crystal	symmetry	case	functional	remark	result
monoclinic HfO$_{2}$	P2$_{1}$/c	Sc at the Hf position adjacent to H in an interstitial position, most stable geometry for each charge state	DFT-r2SCAN	the pair may not be bound; not checked against measurements	relaxation volume for q = -2, E$_{F}$ at the VBM 6.3 Å^3; relaxation volume (charge state -2, electron reservoir at the CBM) 4.6 Å^3; change in formation energy per unit tensile biaxial strain in the (001) plane for charge state -2 with the Fermi level at the valence band maximum -125 meV/%; strain coefficient of the formation energy for uniaxial stress along [100], tension positive, charge state q = -2, E$_{F}$ = VBM -142 meV/%
subsurface interstitial B under the Si/Ti-terminated C54-TiSi$_{2}$(131) surface	-	a < b < c axes, 1.4 B atoms/nm² coverage, favoured site at most 2.15 Å below the surface	r2SCAN+rVV10 on rescaled rev-vdW-DF2 geometries	the same calculation in rev-vdW-DF2 missed its lab check on pure metals	E$_{abs}$(B) vs. BH$_{3}$(g) − 3/2 H$_{2}$(g) (exothermic if < 0) -1.15 eV; energy relative to the adsorbed state B* -0.35 eV
elementary step Ru(C2H5)Cp(CO)2* → Ru(CH3CH)Cp(CO)2* + H* on the Ru(10-15) surface precovered with 8.9 CO species per nm²	-	simulation cell of 1.69 nm² in the surface plane	harmonic transition-state theory on optB88-vdW//rev-vdW-DF2	the same calculation in rev-vdW-DF2 missed its lab check on clean surfaces' barriers; may be too fast, as any rise to the separated fragments isn't counted	lg(k$_{fwd}$/s⁻¹) at 200 °C 12.4; lg(k$_{fwd}$/s⁻¹) at 300 °C 12.5; lg(k$_{fwd}$/s⁻¹) at 400 °C 12.5
AlH(CH$_{3}$)$_{2}$* dissociation to Al(CH$_{3}$)$_{2}$* + H* on the (110) face of Al-terminated Al$_{3}$Ti carrying 3.6 N(CH$_{3}$)$_{2}$ per nm²	-	simulation cell of 1.4 nm² in the surface plane	rev-vdW-DF2	this method puts whole depositions too far uphill; the layer rearranges into a higher form than its reference, and a lower one may exist; an adsorbed state may be short-lived; it may split as it lands	reaction energy at infinite separation of the adsorbed species -0.12 eV